First-principles data

Calculations on As on the O site (AsO) in corundum (Al<sub>2</sub>O<sub>3</sub>) (charge 0, spin 1/2, about C2 symmetry, nucleus: As with 4 Al at 2.15 to 2.28 Å, part of the defect and with the most spin) with PBEsol on HSE06 geometries (remark: the isotropic part lacks core polarization; in a test radical the isotropic part was over 25% off the all-electron value) yield an isotropic ⁷⁵As hyperfine coupling a of 5.93 MHz and an axial ⁷⁵As hyperfine coupling b (A∥ = a + 2b) of 246 MHz.

With scalar-relativistic r2SCAN, we obtain for an isolated pair of neutral Li and Br atoms (lowest electronic state found, positive if the Br end is positive) a dipole moment (0.35 Å apart) of 4.85 D, a dipole moment (0.4 Å apart) of 4.85 D, a dipole moment (0.45 Å apart) of 4.08 D, a dipole moment (0.5 Å apart) of 3.25 D, a dipole moment (0.6 Å apart) of 2.37 D and a dipole moment (0.7 Å apart) of 1.79 D.

With DFT (r2SCAN), we obtain for a Ga atom (neighbours O at 1.81, 1.82 and 1.91 Å; H at 1.57 Å; nearest metal Ga at 2.85 Å; 1.57 Å from the defect) at an O vacancy holding two H (charge 0; as two H on metals; the missing O was bonded to 1 In, 1 Ga and 2 Zn; nearest metals In at 1.9 Å, Ga at 2.0 Å, Zn at 2.1 Å, Zn at 2.2 Å and Zn at 3.6 Å) in amorphous In-Ga-Zn oxide (In:Ga:Zn = 2:1:1) (remark: not checked against measurements; a learned potential made the glass; with the core hole its sign may differ) an initial-state Ga 1s binding-energy shift (relative to its element's mean in the defect-free film) of 0.16 eV and an initial-state Ga 1s binding-energy shift (relative to the same atom without the defect) of 0.24 eV.

With ωB97M-V//ωB97X-D3(BJ), we obtain for gaseous (CH3)2CHNNN (remark: not checked against measurements) an adiabatic electron affinity of 0.08 eV.

With r2SCAN with semicore states, we obtain for an In atom (bonded to 5 O at 2.09 to 2.23 Å) in non-crystalline InGaZnO<sub>4</sub> formed by cooling at 3 kelvin per picosecond (defect-free, quenched sample 1) (remark: such values missed their lab check, which had only other elements; a learned potential made the glass) a quadrupole coupling C_Q of ¹¹⁵In of 409 MHz.

With ωB97M-V/SMD//B3LYP-D4 with 12 explicit outer waters and a learned potential's vibrations, we obtain for the aqueous conversion of [Hf(NO2)(OH)3(H2O)3] (capped octahedral, singlet, ligand bound by 1 O) to [Hf(NO2)(OH)3(H2O)2] (octahedral, singlet, ligand bound by 1 O) (balanced by liquid water; ligand, in any protonation state: nitrite) (remark: not checked against measurements; unsure by about 10 kJ/mol) a standard Gibbs energy change at 25 °C of 0.0 kJ/mol.

With DD-r2SCAN, we obtain for Ta on Ge's site in diamond-cubic Ge (Fd-3m) (in its lowest form at each charge) a transition level above valence band (0/-1) of 0.23 eV, a pressure coefficient of the transition level's height above the valence band (0/-1) of 4 meV/GPa and a pressure coefficient of the transition level's depth below the conduction band (0/-1) of 45 meV/GPa.

With ωB97M-V/C-PCM//B3LYP-D4, we obtain for the wet-etch step in which aqueous HF<sub>2</sub>⁻ breaks the Ge-Si bond of the SiGe cluster model GeH(SiH<sub>3</sub>)<sub>2</sub>-SiH<sub>3</sub> (3 further explicit waters, etchant at 1 mol/L, direct path with no adduct) (remark: this method missed its lab check; ωB97M-V's barriers for Ge and SiGe are far above those from measured etch rates) a Gibbs energy barrier at 25 °C (largest rise from the reactants or any minimum reached first) of 174.0 kJ/mol and a log10 of the Eyring rate per bond in s⁻¹ (25 °C, 1 mol/L of etchant) of -17.7.

Calculations on wurtzite ZnO containing 16.7 at.% strontium relative to total cations (stress-free, one quasi-random Zn40Sr8O48 cell, single domain) with DFT (LDA) (remark: not checked against measurements) yield an elastic constant C11 of 178 GPa, an elastic constant C12 of 117 GPa, an elastic constant C13 of 105 GPa, an elastic constant C33 of 173 GPa and an elastic constant C44 of 32 GPa.

Calculations on an O atom (bonded to 2 In, 1 Ga and 1 Zn; 3.76 Å from the defect) at an O vacancy holding one H (charge +1; as H on metal; the missing O was bonded to 3 In and 1 Ga; nearest metals In at 1.9 Å, In at 2.2 Å, In at 2.6 Å, Ga at 2.7 Å and In at 3.8 Å) in a-InGaZnO (In:Ga:Zn = 3:2:1) with LAK on r2SCAN geometries (remark: such values missed their lab check; a learned potential made the glass) yield a quadrupole coupling C_Q of ¹⁷O of -2.48 MHz.

Calculations on gaseous As(OEt) (name: ethoxoarsenic) with ωB97M-V//ωB97X-D3(BJ) (remark: not checked against measurements) yield a vertical ionization energy of 8.09 eV, an adiabatic ionization energy of 7.78 eV, a vertical electron affinity of 0.76 eV, an adiabatic electron affinity of 0.89 eV and an anion vertical detachment energy of 0.98 eV.

Calculations on the gas-phase reaction TiCl4 + H2 → TiHCl3 + HCl with PBE0-D3(BJ) (remark: not checked against measurements) yield a reaction enthalpy at 298 K of 162.8 kJ/mol and a reaction entropy at 298 K and 1 bar of 41 J/(mol K).

Calculations on the unimolecular decomposition VF<sub>3</sub>⁻ → F⁻ + VF<sub>2</sub> in vacuum with ωB97M-V//ωB97X-D3(BJ) (remark: not checked against measurements) yield a dissociation energy at 0 K of 3.59 eV.

Calculations on a surface Zn atom (bonded to 3 O; 1.0 Å below the adsorbate-free surface's top heavy atom) beside the adsorbed product of the step Hf(NEtMe)4 → Hf(NEtMe)3* + NEtMe* on bare (10-10) facet of hexagonal wurtzite ZnO (coverage 0.75 per nm²) with HSE06 ΔSCF on r2SCAN+rVV10 geometries (remark: its lab check passed, but had no case like this; the product may have lower forms) yield a core-level Zn 2p3/2 binding-energy shift (relative to the substrate's own line) of 0.76 eV.

Calculations on an ordered monolayer of the thiol C12H23F3S (R-SH → RS* + ½ H2, R = 12,12,12-trifluorododecyl) on pristine (0001) facet of Ru (3.97 molecules per nm², 1 per cell) with rev-vdW-DF2 (remark: this kind of calculation missed its lab check) yield a monolayer thickness (from the uncoated surface's top atom to the molecules', not counting H) of 13.9 Å.

Calculations on dissociative electron ionisation of an isolated SiHFClI molecule giving neutral SiHFCl, I⁺ and 2 outgoing electrons with PBE0-D3(BJ)//ωB97X-D3(BJ) (remark: not checked against measurements) yield a thermochemical threshold energy at 0 K of 13.58 eV.

With r2SCAN+rVV10, we obtain for Ga-Y co-doped wurtzite AlN with 16.7% Ga and 16.7% Y on the cation sites (stress-free, one quasi-random Al32Ga8Y8N48 cell) a mean Born effective charge of Al (perpendicular to c) of 2.59 e, a mean Born effective charge of Al (along c) of 2.70 e, a mean Born effective charge of Ga (perpendicular to c) of 2.60 e, a mean Born effective charge of Ga (along c) of 2.75 e, a mean Born effective charge of Y (perpendicular to c) of 3.22 e and a mean Born effective charge of Y (along c) of 3.36 e.

Calculations on an O atom (bonded to 1 Ga and 3 Zn; 3.56 Å from the defect) at an O vacancy holding one H (charge +1; as H on metal; the missing O was bonded to 4 Zn; nearest metals Zn at 1.9 Å, Zn at 2.1 Å, Zn at 2.4 Å, Zn at 2.8 Å and Zn at 2.9 Å) in a-InGaZnO (In:Ga:Zn = 1:1:4) with HSE06 on r2SCAN geometries (remark: such values missed their lab check; a learned potential made the glass) yield a quadrupole coupling C_Q of ¹⁷O of 1.95 MHz.

With DFT (LDA), we obtain for RP Sr<sub>3</sub>Zr<sub>2</sub>O<sub>7</sub> ((001) film at -2% biaxial strain, space group Cmc21, the ideal Ruddlesden-Popper cell's axes a ≤ b, single domain at 0 K and fixed strain) (remark: not checked against measurements) a permittivity between fields of ±1 MV/cm (normal to the film) of 19.2, a polarization induced by 1 MV/cm (normal to the film) of 1.62 μC/cm² and an energy density stored at 1 MV/cm (normal to the film) of 0.81 J/cm³.

With DFT (r2SCAN), we obtain for antimony on the silicon site at the undissociated screw dislocation in Si (Fd-3m, #227) (Burgers vector 1/2⟨110⟩, line along ⟨110⟩, core structure: glide set, reconstructed with a double period, one defect per 15.4 Å of line) a distance from Sb to its nearest atom (in the bulk, charge +1) of 2.56 Å and a Löwdin charge of Sb (in the bulk, charge +1) of 0.34 e.

With harmonic transition-state theory on r2SCAN+rVV10//rev-vdW-DF2, we obtain for the reaction Mo((CH3)3CN)2(NH)* → Mo((CH3)3CN)(NH)* + (CH3)3CN* on Mo/N-terminated β-Mo2N(001) (remark: the same calculation in rev-vdW-DF2 missed its lab check on barriers; the program warned about an electronic state) a log10 of the forward rate constant in s⁻¹ (200 °C) of 0.4, a log10 of the forward rate constant in s⁻¹ (300 °C) of 2.5, a log10 of the forward rate constant in s⁻¹ (400 °C) of 4.1 and a log10 of the backward rate constant in s⁻¹ (300 °C, per site at unit coverages) of 2.4.

With LAK on r2SCAN geometries, we obtain for a Zn atom (neighbours O at 1.88, 2.00 and 2.01 Å; H at 1.65 Å; nearest metal Zn at 2.70 Å; 1.65 Å from the defect) at interstitial H (charge -1; as H on metal; nearest metals Zn at 1.6 Å, In at 1.9 Å, Zn at 2.7 Å, Zn at 2.8 Å and Zn at 2.8 Å) in amorphous InZnO_x (In/Zn = 1/2) (remark: such values missed their lab check; a learned potential made the glass; the structure isn't a minimum in HSE06; usually not the lowest form at this charge) a quadrupole coupling C_Q of ⁶⁷Zn of -20.1 MHz and a field-gradient asymmetry η of 0.54.

With rev-vdW-DF2, we obtain for atomic O adsorbed on Ir(111) precovered with 13.6 F per nm² (1.03 nm² cell) (remark: this method missed its lab check on clean surfaces) a formation energy (against H2O(g) and H2(g)) of 1.38 eV and a change in adsorption energy from the clean surface (positive if weaker) of 0.94 eV.

Calculations on the aqueous conversion of [WO3(H2SiO4)]²⁻ (distorted trigonal bipyramidal, singlet, ligand bound by 2 O, protonated at O ×2) to [WO2(H3SiO4)(OH)3]²⁻ (octahedral, singlet, ligand bound by 1 O, protonated at O ×3) (balanced by liquid water; ligand, in any protonation state: silicate) with LC-ωPBE-D3(BJ)/SMD//B3LYP-D4 with no outer waters (remark: not checked against measurements) yield a standard Gibbs energy change at 25 °C of 8.8 kJ/mol.